First-principles data

- gas-phase reaction Y(hmds)3 → Y(hmds)2 + hmds, hmds: bis(trimethylsilyl)amido: r2SCAN-D4//PBE0-D3(BJ) (remark: not checked against measurements; the functionals disagree widely) DH_298 (bond dissociation enthalpy) 465.6 kJ/mol
- gas-phase reaction AlCl2(OEt) → AlCl(OEt) + Cl: r2SCAN-D4//PBE0-D3(BJ) (remark: not checked against measurements) DH_298 (bond dissociation enthalpy) 480.9 kJ/mol
- gas-phase reaction SnMe3(OtBu) → SnMe2(OtBu) + Me: r2SCAN-D4//PBE0-D3(BJ) DH_298 (bond dissociation enthalpy) 256.4 kJ/mol
- gas-phase reaction AlFCl2 → AlFCl + Cl: CCSD(T)//PBE0-D3(BJ) (remark: not checked against measurements) DH_298 (bond dissociation enthalpy) 481.4 kJ/mol
- gas-phase reaction TiCl2(NH2)2 → TiCl(NH2)2 + Cl: ωB97M-V//PBE0-D3(BJ) DH_298 (bond dissociation enthalpy) 396.6 kJ/mol, Gibbs free energy of reaction at 298 K and 1 bar 356 kJ/mol, Gibbs free energy of reaction at 500 K and 1 bar 328 kJ/mol, Gibbs free energy of reaction at 700 K and 1 bar 300 kJ/mol
- the gas-phase reaction B(NHtBu)3 → B(NHtBu)2 + NHtBu: r2SCAN-D4//PBE0-D3(BJ) (remark: not checked against measurements) DH_298 (bond dissociation enthalpy) 432.3 kJ/mol
- the gas-phase reaction AlMe3(PMe3) → AlMe3 + PMe3: ωB97M-V//PBE0-D3(BJ) (remark: this method missed its lab check) DH_298 (bond dissociation enthalpy) 84.0 kJ/mol, Gibbs free energy of reaction at 298 K and 1 bar 37 kJ/mol, Gibbs free energy of reaction at 500 K and 1 bar 4 kJ/mol, Gibbs free energy of reaction at 700 K and 1 bar -27 kJ/mol
- gas-phase reaction MoF2(OH)3 → MoF2(OH)2 + OH: ωB97M-V//PBE0-D3(BJ) (remark: not checked against measurements) DH_298 (bond dissociation enthalpy) 329.9 kJ/mol, Gibbs free energy of reaction at 298 K and 1 bar 279 kJ/mol, Gibbs free energy of reaction at 500 K and 1 bar 245 kJ/mol, Gibbs free energy of reaction at 700 K and 1 bar 211 kJ/mol
- gas-phase reaction AlH2(OH) → AlH2 + OH: PBE0-D3(BJ) (remark: not checked against measurements) DH_298 (bond dissociation enthalpy) 518.6 kJ/mol, molar reaction entropy Δ_rS_m at 298 K and 1 bar 144 J/(mol K)
- gas-phase reaction Y(NEt2)3 → Y(NEt2)2 + NEt2: ωB97M(2)//PBE0-D3(BJ) (remark: not checked against measurements) DH_298 (bond dissociation enthalpy) 358.3 kJ/mol
- gas-phase reaction Zn(CH2tBu)Cl → ZnCl + CH2tBu: r2SCAN-D4//PBE0-D3(BJ) (remark: the same calculation in ωB97M-V missed its lab check) DH_298 (bond dissociation enthalpy) 282.0 kJ/mol
- gas-phase reaction Pt(CO)3(NH3) → Pt(CO)3 + NH3: CCSD(T)//PBE0-D3(BJ) (remark: not checked against measurements) DH_298 (bond dissociation enthalpy) 13.5 kJ/mol
- the gas-phase reaction SiMe3(NH2) → SiMe3 + NH2: ωB97M(2)//PBE0-D3(BJ) (remark: not checked against measurements) DH_298 (bond dissociation enthalpy) 459.8 kJ/mol
- gas-phase reaction MnBr → Mn + Br: r2SCAN-D4//PBE0-D3(BJ) DH_298 (bond dissociation enthalpy) 342.5 kJ/mol
- the gas-phase reaction Pt(vtms)(CO)3 → Pt(CO)3 + SiMe3(vinyl), vtms: vinyltrimethylsilane: r2SCAN-D4//PBE0-D3(BJ) (remark: not checked against measurements) DH_298 (bond dissociation enthalpy) 44.3 kJ/mol
- gas-phase reaction W(CO)5(OH2) → W(CO)4(OH2) + CO: CCSD(T)//PBE0-D3(BJ) DH_298 (bond dissociation enthalpy) 150.4 kJ/mol